Computed values

HSE06 on r2SCAN geometries predicts that a Ga atom (neighbours O at 1.82, 1.86 and 1.87 Å; nearest metal Ga at 2.80 Å; 1.78 Å from the defect) at an O vacancy with one H 3.6 Å away (charge 0; as H on metal; the missing O was bonded to 2 Ga and 1 Zn; the metals nearest to the vacant site are Ga at 1.6 Å, Ga at 1.8 Å, Zn at 2.1 Å, Ga at 3.2 Å and Ga at 3.3 Å) in amorphous Ga-Zn oxide (Ga:Zn = 2:1) (remark: a learned potential made the glass; this form is never the stable one in HSE06) has a N_s↑ − N_s↓ in the atom's PAW sphere of 0.044 electrons, an atomic p spin population (PAW sphere) of 0.074 electrons and a local d spin magnetization in the PAW sphere of 0.018 electrons.

HSE06 ΔSCF on r2SCAN+rVV10 geometries gives a surface As atom (bonded to Ga, and to O and Ru of the adsorbate; 1.5 Å above the adsorbate-free surface's top heavy atom) beside intact adsorbed RuO4 on bare In0.5Ga0.5As(110) (coverage 0.69 per nm²) (remark: its lab check passed, but had no case like this; the alloy is an ordered stand-in; a bond of the surface opens; less sure, as electrons probably drifted into a level that the hole pulls down) an As 3d5/2 chemical shift referenced to the substrate's own As 3d5/2 line of 1.52 eV.

r2SCAN+rVV10 predicts that GaN(10-10), with one NH2 on each top Ga and one H on each top N, after replacing 1.0 NH2 per nm² by Cl (0.99 nm² cell) has an E_VBM − E_vac for the upper half of the slab of -5.70 eV and a conduction band edge of the slab's upper half on the absolute (vacuum) scale of -2.89 eV.

r2SCAN on r2SCAN+rVV10 geometries gives Sn-doped 2H-WSe2 (P63/mmc) with 4.17% of W sites substituted (6.7×10²⁰ cm⁻³) (bulk layered host, neutral dopant superlattice, pristine r2SCAN+rVV10 lattice constants, dopant site symmetry -6m2, without spin-orbit coupling) (remark: not checked against measurements; another form is close in energy, and other methods may prefer it) a Sn-projected weight of the conduction-band edge of 2.2 % and a CBM exchange splitting ΔE_ex (minority − majority) of 0.069 eV.

PBEsol ΔSCF on r2SCAN+rVV10 geometries predicts that a C atom (bonded to 2 H and 2 C; one of 2 alike) of intact adsorbed tricarbonyl(1,3-cyclohexadiene)ruthenium on hydroxylated (-111) face of monoclinic-phase ZrO2 bearing 4.5 bridging OH groups per square nanometer (0.75 nm⁻² coverage) (remark: not checked against measurements) has a core-level C 1s binding-energy shift (relative to C bonded to 2 H and 2 C in gaseous Ru(chd)(CO)3) of -0.46 eV.

DFT-HSE06 predicts that C interstitial (C_i) near the interface, nitrided SiO2 on 4H-SiC polar faces (0.6 Å into the amorphous SiO2 from interface 2, the C face, (000-1), of 4H-SiC against nitrided SiO2, bonded to 1 N + 1 O + 1 Si at charge +2, bonded to 1 N + 1 O + 2 Si at charge -2) (remark: one site in one model; its depth differs with its charge) has a net spin magnetic moment in charge state +1 of 1 Bohr magnetons, a nearest-neighbour distance of the C atom (C–N), q = +1 of 1.215 Å, an IAO atomic charge of C for the defect in charge state +1 of -0.21 e and a maximum Hirshfeld spin moment on a single atom (N), charge state +1 of 0.48 Bohr magnetons.

DFT-HSE06 predicts that a Be_Al center in wurtzite aluminum nitride (spin-polarized, total moment 1 μB at charge state 0 and 0 μB at charge state -1) has a (0/-1) defect level above the top of the valence band of 1.01 eV and a (0/-1) defect level below the bottom of the conduction band of 4.59 eV.

LAK on r2SCAN geometries predicts that an O atom (bonded to 2 In, 1 Ga and 1 Zn; 3.23 Å from the defect) at an O vacancy holding one H (charge -1; as H on metal; the missing O was bonded to 1 Ga and 3 Zn; nearest metals Zn at 1.6 Å, Zn at 1.8 Å, Ga at 1.9 Å, Zn at 2.0 Å and In at 3.4 Å) in InGaZnO4 with an amorphous structure (remark: such values missed their lab check; a learned potential made the glass; metals trap two of the electrons, and in HSE06 such forms are almost never as stable as charge +1) has a C_Q(¹⁷O) of -1.25 MHz.

DFT-r2SCAN predicts that an O atom (bonded to 4 In at 2.15 to 2.58 Å) in amorphous In-Ga mixed oxide with a molar In-to-Ga ratio of 2:1 (defect-free, melt-quenched sample 6) (remark: such values missed their lab check; a learned potential made the glass) has a C_Q(¹⁷O) of 3.64 MHz and a quadrupole asymmetry parameter η of 0.43.

PBE0-D3(BJ)//ωB97X-D3(BJ) predicts that the gas-phase dissociative ionization e⁻ + Ti(vinyl)(NMe2)3 → Ti(NMe2)3 + C2H3⁺ + 2 e⁻ (remark: not checked against measurements) has a thermochemical reaction threshold ΔE(0 K) of 11.77 eV.

DFT-r2SCAN gives W on Si's site in ZrSi2 in Cmcm (the lowest of the inequivalent sites, rich limits set by the pure elements or spontaneous vacancies, ignoring other compounds) (remark: not checked against measurements) a dissolution energy of W from bulk W (Zr-rich) of 1.57 eV and a dissolution energy of W from bulk W (Si-rich) of 2.36 eV.

ωB97M-V//r2SCAN+rVV10 predicts that SiMe3Cl adsorbed on Ge(111), with one Cl on each top Ge atom (molecularly adsorbed at 0.80 per nm²) (remark: not checked against measurements) has a binding energy to the surface (negative if bound) of -0.33 eV.

rev-vdW-DF2//r2SCAN+rVV10 gives the etch reaction PbF2(s) + 2 H2(g) → PbH2(g) + 2 HF(g) of bulk PbF2 in Fm-3m (remark: only r2SCAN+rVV10 has a lab check's verdict) an overall reaction energy, normalized per atom removed of 4.51 eV.

DFT-PBEsol predicts that the band of the bend of OH bonded to Mo and Si (the higher in wavenumber of 2 such; one mode per cell) at the reacting site after the step O-H* + MoO2Cl2 → O-MoO2Cl* + HCl on 4H-SiC(0001) passivated with one OH group per surface silicon (simulation cell of 1.0 nm²) (remark: an idealized termination; the product may have lower forms) has a harmonic frequency of 1063 cm-1.

RPBE//rev-vdW-DF2 gives SiH2I2 on Si-terminated TaSi2(10-12) with a preadsorbed CH3 density of 7.9 × 10¹⁴ cm⁻² (A = 1.53 nm²) (remark: the same calculation in rev-vdW-DF2 missed its lab check on clean surfaces; the surface itself rearranges; an adsorbed state may be short-lived; it may split as it lands; the layer has a lower arrangement that the search missed) a ΔE_ads (negative for stable adsorption) of 0.29 eV.

r2SCAN+rVV10 predicts that the reaction Si-O + H2 → Si-H + H-O of one molecule with one Si-O bond in amorphous-phase La2Si2O7 (one reaction site chosen for a low transition state: 1.59 Å bond, attacked Si 4-fold coordinated by O, leaving O linked to 1 Si and 2 La, making angles of 94° and 114° with the bond) (remark: this method missed its lab check on reaction energies; a learned potential made the glass; other bonds change too; the search is unsure in glasses with a metal; the attacked bond doesn't fully break) has a reaction free energy ΔG (T = 25 °C, p = 1 bar for each gas) of 1.48 eV, a reaction free energy ΔG (T = 400 °C, p = 1 bar for each gas) of 1.99 eV and a reaction free energy ΔG (T = 900 °C, p = 1 bar for each gas) of 2.68 eV.

rev-vdW-DF2 predicts that an ordered monolayer of the sulfonic acid C10H5F17O3S (R-SO3H → RSO3* + H*, R = 1H,1H,2H,2H-perfluorodecyl, H* on a surface anion) on bare α-Al2O3(1-102) (2.05 molecules per nm², 1 per cell) (remark: not checked against measurements) has an energy change per molecule on reaction of the gas with the uncoated surface (negative if energy is released) of -4.02 eV and a ΔE_rxn per unit area (vs uncoated surface + gas, negative if exothermic) of -8.3 eV/nm².

HSE06 on r2SCAN geometries gives an O atom (bonded to 3 In at 2.05 to 2.17 Å) in amorphous multicomponent oxide with In, Ga and Zn cations in a mole ratio of 2:3:1 (defect-free, melt-quenched sample 8) (remark: such values missed their lab check; a learned potential made the glass) a C_Q(¹⁷O) of 6.02 MHz.

PBEsol with spin-orbit coupling gives a single quintuple layer of Ga2SSe2 in the α-In2Se3 type with Se-Ga-S-Ga-Se atomic sheets from the bottom (optimized from a polar initial structure, lower metal tetrahedrally and upper metal octahedrally coordinated) (remark: not checked against measurements) a valence band edge E_v at the zone centre relative to the vacuum above the top surface of -6.086 eV and a CBM with respect to the top-surface vacuum level (at 0.96 of the distance from Γ to M) of -4.837 eV.

RPBE//rev-vdW-DF2 predicts that the reaction SiHF3* → SiHF2* + F* on Pt(111) (remark: it probably has a faster way to split; DFT didn't follow the whole path; the reactant is unbound in this method, so this means little) has an intrinsic activation energy of the surface step, from the adsorbed reactant of 1.47 eV.

DD-r2SCAN gives the V_Ga-F_O complex in beta-gallia in C2/m (Ga site: 4-fold O coordination, mean distance 1.84 Å, O site: 3-fold Ga coordination, mean distance 1.91 Å, net moment 3 μB (q = +1) and 2 μB (q = 0), metastable geometry for q = 0) (remark: the spin is unsure; such values missed their lab check) an emission bandwidth at 0 K for electron capture by a center of charge +1 of 0.61 eV.

DD-PBE0 on HSE06 geometries gives the Se_Si-Pt_Si complex in diamond cubic silicon in Fd-3m (charge 0, spin 1, about C3v symmetry, nucleus: Pt with 3 Si at 2.31 to 2.32 Å and 1 Se at 2.50 Å, part of the defect and with the most spin) (remark: transition-metal guests' couplings missed their lab check; the ground state is unsure; sensitive to the k-mesh; rough, as it's sensitive to the k-mesh; the orbital term is left out, and may be large) an axial hyperfine parameter b for platinum-195 (defined by A∥ = a + 2b) of -133 MHz.

dielectric-dependent range-separated hybrid r2SCAN predicts that free-standing Janus MoSSe ML (2H) containing Ta at one Mo site (remark: a charge is only barely stable; such values missed their lab check) has a (+1/0) defect level above the top of the valence band of 0.14 eV, a (+1/0) defect level below the bottom of the conduction band of 2.45 eV and an absolute (+1/0) transition level (vacuum level = 0) of -6.19 eV.

r2SCAN ΔSCF gives the H_i-Te_As complex in zinc-blende gallium(III) arsenide (charge 0, atom: Ga with 1 H at 1.62 Å and 3 As at 2.43 Å, 1.6 Å from the defect) (remark: such values missed their lab check, which had only other elements; one k-point can split like atoms by about 0.3 eV) a Ga 2p BE shift vs. pristine crystal of -0.45 eV, an initial-state contribution to the Ga 2p core-level shift relative to the perfect crystal of -0.43 eV and a ΔE_B(Ga 2p) due to final-state effects (vs. the pristine host) of -0.02 eV.